Computed values

clean Ru(0001), reaction [C12H28NSi]* + Ru(EtCp)2 → EtCp* + [C12H28NSi]Ru(EtCp)* (Ru(EtCp)2 = bis(ethylcyclopentadienyl)ruthenium) at a full inhibitor layer of (dimethylamino)dimethyl(octyl)silane (bound by SiMe2(nOct)(NMe2) → SiC12H28N* + ½ H2; 1.9 per nm²), less one molecule per cell,, 1.57 nm² cell, gas at 10 Pa
functional: transition-state theory on r2SCAN+rVV10
remark: not checked against measurements; a structure isn't fully relaxed; from a constrained structure, not a true saddle; the reference layer relaxed to a lower form; with estimated vibrations
log10 of the prefactor of the reaction from the adsorbed state in s⁻¹ at 250 °C: 12.8
log10(k/s⁻¹) from the adsorbed state at 250 °C: -26.5

hydroxylated m-HfO2(-111) (2.3 terminal OH/nm², 2.3 bridging OH/nm²), reaction O-H* + RuCp2 → O-Ru(C5H5)* + CpH (RuCp2 = bis(cyclopentadienyl)ruthenium), 1.31 nm² cell, gas at 10 Pa
functional: transition-state theory on ωB97M-V//r2SCAN+rVV10
remark: r2SCAN+rVV10 missed its lab check on sticking probabilities; the reference surface relaxed to a lower form
Arrhenius activation energy Ea with the adsorbed state as initial state, T = 250 °C: 2.22 eV
log10(k/s⁻¹) from the adsorbed state at 250 °C: -9.3
decadic logarithm of the reverse reaction rate constant, k in s⁻¹, at 250 °C: 8.8
log10 of the reaction probability per surface collision at 250 °C: -18.0

TiN(111) capped by 1 ML O in the next-layer N positions, with one in three O bearing H, tetraisopropoxohafnium adsorbed, 1.62 nm² cell, gas at 10 Pa
functional: transition-state theory on r2SCAN+rVV10
remark: not checked against measurements
log10 of the equilibrium fractional coverage by the intact molecule at 250 °C, ignoring reactions: 0.0

clean W(110), (tert-butyl)(dimethylamino)dimethylsilane adsorbed, 1.13 nm² cell
functional: transition-state theory on rev-vdW-DF2//r2SCAN+rVV10
remark: this method missed its lab check on desorption
Arrhenius desorption activation energy of the intact molecule at 250 °C: 0.91 eV
log10 of the first-order rate constant for molecular desorption in s⁻¹ at 150 °C: 9.1
log10 of the first-order rate constant for molecular desorption in s⁻¹ at 250 °C: 11.2
log10 of the first-order rate constant for molecular desorption in s⁻¹ at 350 °C: 12.6

clean Cu(111), reaction [C4H10O3Si]* + Ru(tmm)(CO)3 → [C4H10O3Si]Ru(tmm)(CO)2* + CO (Ru(tmm)(CO)3 = tricarbonyl(trimethylenemethane)ruthenium) at a full inhibitor layer of butyltrihydroxysilane (bound by Si(nBu)(OH)3 → SiC4H11O3* + ½ H2; 5.4 per nm²), less one molecule per cell,, 1.48 nm² cell, gas at 10 Pa
functional: transition-state theory on optB88-vdW//r2SCAN+rVV10
remark: not checked against measurements; a lower path may exist; from a constrained structure, not a true saddle; the reference layer relaxed to a lower form; with estimated vibrations
log10(k/s⁻¹) from the adsorbed state at 250 °C: -23.5

SiO2(101) (α-cristobalite, 4.9 surface Cl/nm²), reaction MoCl5 → MoCl4(Cl)* + Cl* (in which the surface's Si-Cl bond parts, with what it took from the surface in brackets), 1.63 nm² cell
functional: HSE06-D3(BJ)//r2SCAN+rVV10
remark: r2SCAN+rVV10 missed its lab check on barriers
reaction barrier from the adsorbed state: 1.46 eV
transition-state level, with the zero of energy at the separated reactants: 0.92 eV